Calculated properties

free-standing slab model of the (010) surface of polar orthorhombic Pmn2_1 HfO2 containing 8 cation layers, orientation given in the axes of a 3.4 × 5.1 × 3.8 Å cell, both faces clean / one-shot HSE06 on r²SCAN+rVV10 orbitals and geometries (remark: not checked against measurements; it may have no barrier to the lower form; only metastable) / surface energy (mean of both faces): 0.80 J/m2 / energy with respect to the bulk monoclinic (P21/c) phase: 297.2 meV per cation
isolated slab with 6 metal-atom layers built from bulk ferroelectric Pca21 ZrO2 in the (001) orientation, polar c direction, ε∥ = -1.5% (biaxial), each 26 Å² cell carrying 1 extra OH⁻ on its positive surface and 1 extra H⁺ on its negative surface / PBEsol on r²SCAN+rVV10 geometries (remark: not checked against measurements) / surface energy (mean of both faces, relative to the equally strained crystal and free H2O at 0 K): 1.16 J/m2 / energy relative to the bulk monoclinic (P21/c) phase without strain and free H2O at 0 K: 378.3 meV per cation / relative energy of the identically strained bulk counterpart (unstrained monoclinic P21/c bulk taken as zero): 66.6 meV per cation
a free-standing (101) film of 6 cation layers cut from tetragonal (P42/nmc) Hf0.5Zr0.5O2, indexed on a 3.6 × 3.6 × 5.2 Å cell, Hf and Zr in alternate planes, 1×2 cell, bare / r²SCAN on r²SCAN+rVV10 geometries (remark: not checked against measurements) / surface energy (mean of both faces): 1.25 J/m2 / energy with respect to the bulk monoclinic (P21/c) phase: 407.2 meV per cation / energy of the parent bulk crystal relative to the bulk monoclinic (P21/c) phase: 114.1 meV per cation / magnitude of the vacuum potential step across the slab: 0.04 eV